Calculated properties

Fe7Co (Fmmm, No. 69), Pt_Co defect, 1 out of 4 / MACE-MPA-0 (machine-learned potential) / substitutional energy -0.36 eV
B1 MgSe, Ta_Mg defect, 1 out of 27 / PET-OMat-S (machine-learned potential) / substitutional energy 3.39 eV
BaCa2LaAg4 (R-3m, No. 166), K_Ba defect, 1 out of 4 / r2SCAN+D3(BJ) / substitutional energy 1.01 eV
Tl2Hg3Se4 (C2/c), In substituting for Tl, 1 in 8 / LDA (remark: doubtful: it includes the strain energy of another functional's geometry) / substitutional energy 0.14 eV
Hf4FePt (P4/mcc), Os substituting for Fe, 1 in 4 / HSE06 / substitutional energy -1.97 eV
Rb2IrO2F4 (C2/m, No. 12), S_O defect, 1 out of 8 / SevenNet-l3i5 (machine-learned potential) / substitutional energy 1.76 eV
WSeTe (Pmmn, No. 59), Bi_Se defect, 1 out of 8 / LDA (remark: doubtful: it includes the strain energy of another functional's geometry) / substitutional energy 2.30 eV
MgZn5S3Se3 (Cm, No. 8), Al_Zn defect (site 4 of 5), 1 out of 15 / GGA-PBEsol (remark: doubtful) / substitutional energy 1.02 eV